DFT results

| Formula | Symmetry | Functional | Result |
|---|---|---|---|
| Y5PtAu4 | No. 123 | r²SCAN | maximum ρλ over the transport axes 16.9 ×10⁻¹⁶ Ω m² |
| Y2CoIr3P4 | No. 115 | r²SCAN | maximum ρλ over the transport axes 29.9 ×10⁻¹⁶ Ω m² |
| Gd2YPt2CuIn3 | No. 38 | r²SCAN | maximum ρλ over the transport axes 29.1 ×10⁻¹⁶ Ω m² |
| Ba2ZnIn4Al3 | P-4m2 | r²SCAN | maximum ρλ over the transport axes 50.8 ×10⁻¹⁶ Ω m² |
| CaNi3As2 | C2/m | r²SCAN | maximum ρλ over the transport axes 22.8 ×10⁻¹⁶ Ω m² |
| Y2NiPt4Al3 | No. 115 | r²SCAN | maximum ρλ over the transport axes 25.2 ×10⁻¹⁶ Ω m² |
| ThPa3O8 | R-3m | r²SCAN | maximum ρλ over the transport axes 432 ×10⁻¹⁶ Ω m²; spin polarization P of the electric current 100 % |
| BaAuInGa2 | No. 44 | r²SCAN | maximum ρλ over the transport axes 22.3 ×10⁻¹⁶ Ω m² |